We ran HSEsol on YSc7In4N12 (space group I4mm) (remark: doubtful: it includes the strain energy of another functional's geometry) and found that its energy of mixing ΔE_mix (reference states: Sc2InN3 and Y2InN3, both in space group P4/mmm) is 15.86 meV per atom.